DFT results

[r²SCAN+rVV10] unsupported 8-cation-layer Hf0.5Zr0.5O2 (-111) slab cleaved from the monoclinic P21/c phase, interleaved Hf and Zr atomic planes, adsorbate-free (remark: not checked against measurements; the k-mesh can miss a band edge): surface ionization potential on the side where the vacuum level lies higher = 6.84 eV, IP (surface with the lower vacuum level) = 6.81 eV, electron affinity χ on the side with the higher vacuum level = 2.93 eV, electron affinity of the surface with the lower vacuum level = 2.90 eV, theoretical bandgap energy (counting any surface states) = 3.90 eV
[one-shot HSE06 on r²SCAN+rVV10 orbitals and geometries] slab model of the orthorhombic Pca21 HfO2 (001) surface (free-standing, 6 cation layers), polar c axis, 2 O replaced by NH per 26 Å² cell on each surface, faces labeled by the as-cut polarization (remark: not checked against measurements; the film left that phase as it relaxed, and what it became depends on the search; sensitive to the arrangement of H; the k-mesh can miss a band edge): IP of the P+ surface = 5.53 eV, ionization energy (IE) at the face with negative polarization charge = 5.53 eV, electron affinity (positive polarization face) = 1.08 eV, electron affinity χ of the negatively poled surface = 1.08 eV, theoretical bandgap energy (counting any surface states) = 4.45 eV
[one-shot HSE06 on r²SCAN+rVV10 orbitals and geometries] a free-standing (001) film of 5 cation layers cut from antipolar orthorhombic (Pbca) ZrO2, indexed on a 10.1 × 5.3 × 5.1 Å cell, bare (remark: not checked against measurements; the k-mesh can miss a band edge): mean IE of the two faces = 7.75 eV, E_vac − E_CBM averaged over both faces = 2.67 eV, theoretical bandgap energy (counting any surface states) = 5.08 eV
[r²SCAN+rVV10] a free-standing (101) film of 6 cation layers cut from rutile (P42/mnm) GeO2, at -2% biaxial strain, bare (remark: the same calculation in HSE06 missed its lab check; the k-mesh can miss a band edge): ionisation energy I from bulk Ev (mean of top and bottom faces) = 8.06 eV
[HSE06 on r²SCAN+rVV10 geometries] wurtzite AlN (0001) slab model (space group P63mc, 6 cation layers, no substrate), 2 each of Cl⁻ and H⁺ adsorbed on the positive and negative surfaces, respectively, per 2×2 cell of 33 Å² (remark: not checked against measurements; sensitive to the arrangement of H; the k-mesh can miss a band edge): IP of the P+ surface = 4.46 eV, ionization energy (IE) at the face with negative polarization charge = 5.56 eV, electron affinity (positive polarization face) = 3.05 eV, electron affinity χ of the negatively poled surface = 4.15 eV, theoretical bandgap energy (counting any surface states) = 1.41 eV
[r²SCAN+rVV10] free-standing θ-Al2O3(-201) slab (C2/m) with 6 cation layers, hkl relative to a 11.8 Å × 2.9 Å × 5.6 Å cell, unpassivated (remark: not checked against measurements; the k-mesh can miss a band edge): mean IE of the two faces = 7.94 eV, E_vac − E_CBM averaged over both faces = 2.85 eV, theoretical bandgap energy (counting any surface states) = 5.08 eV